First-principles data

r2SCAN run on WS2:Nb (N_Nb = 10^20.7 cm⁻³, T_growth = 1000 °C, anion share = 0.85) finished: log10 of the holes per cm³ = 20.70, log10 of the solubility per cm³ = 20.81, supersaturation = -0.0874 eV
r2SCAN run on GaAs:Zn (N_Zn = 10^19.12 cm⁻³, T_growth = 1000 °C, anion share = 0.42) finished: log10 of the holes per cm³ = 19.12, log10 of the compensating charge per cm³ = 13.26, log10 of the solubility per cm³ = 20.72, supersaturation = -0.917 eV